First-principles data

formula & case & method & remark & Si 2p3/2 core-level binding energy shift ΔE_B referenced to Si coordinated by H and 3 Cl in the free SiHCl3 molecule [eV] \\
\hline
dimer-reconstructed Si0.5Ge0.5(100) bearing OH on Si and H on Ge in all dimers, in an alternating left-right pattern along the row & Si atom (in Cl3Si; bonded to 3 Cl, and to O of the surface) of reacted SiHCl3 (split into Cl3HOSi (with OH from the slab, with no bond to the surface) and H (on Si)), surface coverage 0.82 nm⁻² & HSE06 ΔSCF on r2SCAN+rVV10 geometries & not checked against measurements; one random arrangement of the alloy; other products may be lower & -1.32 \\